First-principles data

BO* → B* + O* on Si-terminated NiSi2(111) by rev-vdW-DF2 (remark: this method missed its lab check) -> activation barrier from the adsorbed reactant 2.23 eV
the reaction Al(N(CH3)2)2(Cp)* → Al(N(CH3)2)2* + (Cp)* on Al/Sc-terminated Al3Sc(111) by optB88-vdW//rev-vdW-DF2 (remark: the same calculation in rev-vdW-DF2 missed its lab check) -> activation barrier from the adsorbed reactant 0.30 eV, energy of the transition state relative to the gas-phase reactant -1.96 eV
dissociation of adsorbed PF2O into adsorbed PF2 and O on Rh(111) by optB88-vdW//rev-vdW-DF2 (remark: the same calculation in rev-vdW-DF2 missed its lab check) -> activation barrier from the adsorbed reactant 1.49 eV
HF* → F* + H* on O-precovered Ru(0001) (9.8 O/nm²), surface cell area 1.02 nm² by rev-vdW-DF2 (remark: this method missed its lab check on clean surfaces' barriers) -> activation barrier from the adsorbed reactant 0.95 eV, reverse activation barrier from the separately adsorbed products 0.74 eV, energy of the transition state relative to the gas-phase reactant 0.49 eV
the reaction MoHCp(CO)3* → MoCp(CO)3* + H* on Mo(110) by r²SCAN+rVV10//rev-vdW-DF2 (remark: the same calculation in rev-vdW-DF2 missed its lab check; it probably has a faster way to split) -> activation barrier from the adsorbed reactant 0.01 eV, energy of the transition state relative to the gas-phase reactant -5.97 eV
reaction SiCH3* → CH3* + Si* on Si-terminated C54-TiSi2(111) by RPBE//rev-vdW-DF2 (remark: the surface itself rearranges) -> activation barrier from the adsorbed reactant 1.27 eV
N2(a) → 2 N(a) over Ni(111) by r²SCAN+rVV10//rev-vdW-DF2 (remark: the same calculation in rev-vdW-DF2 missed its lab check) -> activation barrier from the adsorbed reactant 2.10 eV, energy of the transition state relative to the gas-phase reactant 1.51 eV
the reaction CH3CH(CH3)NH2* → CH3CH(CH3)NH* + H* on Ni/Si-terminated NiSi(111) by r²SCAN+rVV10//rev-vdW-DF2 (remark: the same calculation in rev-vdW-DF2 missed its lab check) -> activation barrier from the adsorbed reactant 0.85 eV, energy of the transition state relative to the gas-phase reactant -0.95 eV
the reaction ZrCpCl2* → ZrCpCl* + Cl* on Si-terminated ZrSi2(021) (axes c < a < b) by r²SCAN+rVV10//rev-vdW-DF2 (remark: the same calculation in rev-vdW-DF2 missed its lab check) -> activation barrier from the adsorbed reactant 0.90 eV
surface reaction SiHOCH(CH2N(CH3)2)(CH3)(ads) → dmap(ads) + SiH(ads) on Cu(111), dmap: 1-dimethylamino-2-propoxide by r²SCAN+rVV10//rev-vdW-DF2 (remark: the same calculation in rev-vdW-DF2 missed its lab check) -> activation barrier from the adsorbed reactant 1.05 eV
elementary step Rh(C2H4)(CO)2* → Rh(CO)2* + C2H4* on RhAl(110) with mixed Al/Rh termination by r²SCAN+rVV10//rev-vdW-DF2 (remark: the same calculation in rev-vdW-DF2 missed its lab check) -> activation barrier from the adsorbed reactant 0.67 eV
elementary step RhH(PF3)3* → Rh(PF3)3* + H* on the Si-terminated (011) surface of MnP-type RhSi (axes b < a < c) by optB88-vdW//rev-vdW-DF2 (remark: the same calculation in rev-vdW-DF2 missed its lab check) -> activation barrier from the adsorbed reactant 0.03 eV
fragmentation of surface-bound Al(iPr-amd)Cl2 into AlCl2 and iPr-amd adsorbates on the (110) face of CoAl (Al/Co-terminated), iPr-amd: N,N'-diisopropylacetamidinate by rev-vdW-DF2 (remark: this method missed its lab check; the program warned about an electronic state) -> activation barrier from the adsorbed reactant 0.10 eV
Ir–O bond scission in IrO(Me-amd)* to form Ir(Me-amd)* and O* on Ir(111), Me-amd: N,N'-dimethylacetamidinate by RPBE//rev-vdW-DF2 (remark: the barrier may be far too high, as the path may not begin at the reactant's lowest pose) -> activation barrier from the adsorbed reactant 0.65 eV
decomposition of surface-bound Al(CH3O)(CH3)2 to surface-bound Al(CH3)2 and CH3O on aluminum-terminated Al3Ta(110) by r²SCAN+rVV10//rev-vdW-DF2 (remark: the same calculation in rev-vdW-DF2 missed its lab check) -> activation barrier from the adsorbed reactant 0.83 eV, energy of the transition state relative to the gas-phase reactant -1.42 eV
C6* chain scission to 2 CCC* over Al-terminated RuAl(100), chain-C6: a chain of bare carbon atoms by optB88-vdW//rev-vdW-DF2 (remark: the same calculation in rev-vdW-DF2 missed its lab check) -> activation barrier from the adsorbed reactant 1.92 eV
the reaction Co(CO)3(NO)* → Co(CO)3* + NO* on Si-terminated CoSi2(111) precovered with 16.1 Si per nm², 1.12 nm² cell by optB88-vdW//rev-vdW-DF2 (remark: the same calculation in rev-vdW-DF2 missed its lab check on clean surfaces' barriers) -> activation barrier from the adsorbed reactant 1.00 eV, reverse activation barrier from the separately adsorbed products 0.53 eV, energy of the transition state relative to the gas-phase reactant 0.09 eV
cleavage of SiF2N(CH3)2* into N(CH3)2* and SiF2* on δ-Ni2Si(100) terminated by Ni (axis convention b < a < c) by rev-vdW-DF2 (remark: this method missed its lab check) -> activation barrier from the adsorbed reactant 1.24 eV
the reaction CH3C(CH)CH* → CH3CCH* + CH* on W(110) by RPBE//rev-vdW-DF2 -> activation barrier from the adsorbed reactant 0.21 eV
the reaction Me-amd* → CH3NC(CH3)NCH2* + H* on Al/Ni-terminated NiAl(110), Me-amd: N,N'-dimethylacetamidinate by r²SCAN+rVV10//rev-vdW-DF2 (remark: the same calculation in rev-vdW-DF2 missed its lab check) -> activation barrier from the adsorbed reactant 0.94 eV
elementary step Ti(HCl)NCl* → TiNCl* + HCl* on TiN(100) with mixed N/Ti termination by RPBE//rev-vdW-DF2 (remark: freeing the products takes more than this barrier; a reactant or product has no intact minimum) -> activation barrier from the adsorbed reactant 0.14 eV
reaction cod* → cyclo[CH2CH2CHCHCH2CHCHCH]* + H* on Si-terminated PtSi(011) (axes b < a < c), cod: 1,5-cyclooctadiene by RPBE//rev-vdW-DF2 -> activation barrier from the adsorbed reactant 1.78 eV, energy of the transition state relative to the gas-phase reactant 0.77 eV
the reaction Mo(NH3)Cl2* → Mo(HCl)(NH2)Cl* on Mo/N-terminated β-Mo2N(001) by optB88-vdW//rev-vdW-DF2 (remark: the same calculation in rev-vdW-DF2 missed its lab check) -> activation barrier from the adsorbed reactant 1.72 eV
Si3H8* → SiH3SiHSiH3* + H* on the Si-terminated Mo3Si(110) surface by optB88-vdW//rev-vdW-DF2 (remark: the same calculation in rev-vdW-DF2 missed its lab check; it probably has a faster way to split) -> activation barrier from the adsorbed reactant 0.49 eV, energy of the transition state relative to the gas-phase reactant -1.46 eV